Computed values

Sr₃Pd₇Cu₂ (R-3m) by r²SCAN => CIE L* 80, a* value -1, CIELAB b* 5, CIELAB chroma 5
Ca₂AlGe₃ (Pnma) by r²SCAN => Drude plasma frequency 2.25 eV, r.m.s. Fermi speed 4.90 ×10⁵ m/s, bulk resistivity × electron mean free path 51.5 ×10⁻¹⁶ Ω m², lowest plasma frequency ωp 0.88 eV, maximum Drude plasma frequency 3.28 eV, resistivity–mean free path product along the best axis 24.7 ×10⁻¹⁶ Ω m²
AcTaS₄ (I4₁/amd) by r²SCAN+rVV10 => electron density-of-states effective mass 0.73 m_e, effective density of states for electrons at T = 300 K 1.6e+19 cm⁻³, energy separation to the next conduction band 0.56 eV, hole effective mass mh* 1.8 m_e, valence band DOS mass 2.8 m_e, valence-band effective DOS at 300 K 1.2e+20 cm⁻³
ZrVO₂Cl₂ (Pmm2) by HSE06 => calculated direct gap Eg^dir 2.15 eV
Sc₅Ru₄Pd (P4/mmm) by r²SCAN => volume 16.6 Å³/atom
Mg₂TaIr₃ (Cmmm) by r²SCAN => 5d-projected electron count per Ta site in the occupied bands 3.9, EF-referenced center of mass of the occupied Ta 5d partial DOS -4.35 eV, 5d-projected electron count per Ir site in the occupied bands 8.3, EF-referenced center of mass of the occupied Ir 5d partial DOS -3.50 eV
BaAg2S2 (P-3m1) by r²SCAN => band gap pressure coefficient 27.5 meV/GPa, calculated bandgap volume deformation potential αV -1.53 eV, calculated rate of change of the minimum vertical gap with the natural logarithm of volume -1.53 eV, bulk modulus −V(∂P/∂V) 55.6 GPa
Ag₂F₅ (C2/m) by r²SCAN => B0 31 GPa
YCuHfS₄ (Imma) by r²SCAN => electron effective mass along the a axis 0.26 m_e, conduction-band effective mass along b 0.27 m_e, electron effective mass along [001] 0.28 m_e
Nb₆Co₁₆Ge₇ (Fm-3m) by r²SCAN => logarithmic volume derivative of the magnetic moment 1.88, bulk modulus −V(∂P/∂V) 207 GPa
Y3Cu2 (Cmmm) by r²SCAN => mean Bader atomic volume of yttrium 23.8 Å³, mean Bader atomic volume of copper 24.8 Å³
ErPdAs (Pnma) by r²SCAN => B0 120 GPa
Sr₃CaRe₂N₆ (P-3m1) by r²SCAN => mean Bader atomic volume of strontium 19.4 Å³, mean Bader atomic volume of calcium 11.7 Å³, mean Bader atomic volume of rhenium 22.4 Å³, mean Bader atomic volume of nitrogen 18.7 Å³
Mg₆GaSn₅ (P2/m) by r²SCAN => mean Bader atomic volume of magnesium 7.7 Å³, mean Bader atomic volume of gallium 31.6 Å³, mean Bader atomic volume of tin 38.9 Å³
CaNi2Pt3 (P6/mmm) by r²SCAN => formation energy -0.50 eV per atom
MgAg3ZnGa (P21/m) by r²SCAN => density of states at the Fermi level 0.25 per eV per atom
MgIr₂Cu (C2/m) by r²SCAN => N(EF) with SOC 0.50 per eV per atom, cohesive energy Ec including the spin-orbit interaction 4.74 eV per atom
K₂InUBr₆ (C2/m) by r²SCAN+U => magnetic moment on the uranium atom 2.78 μB
C₁₆H₁₈Cu₃N₂O₁₈P₄ (P-1) by r²SCAN+rVV10 => formation energy -0.80 eV per atom
BaAuIn₄ (Cmcm) by r²SCAN => volume 26.9 Å³/atom
NaTl₂Rh₃F₁₂ (R-3m) by HSE06 => calculated band-gap energy 3.23 eV
RuPd₂Pt₉ (P4/mmm) by r²SCAN => mean Bader atomic volume of ruthenium 13.0 Å³, mean Bader atomic volume of palladium 13.6 Å³, mean Bader atomic volume of platinum 15.7 Å³
Pd₃Zn₇ (C2/m) by r²SCAN => mean atoms-in-molecules (AIM) charge on Pd -0.61 e, mean atoms-in-molecules (AIM) charge on Zn 0.26 e
LaRhTe (P6₃/mmc) by HSE06 => calculated band-gap energy 0.00 eV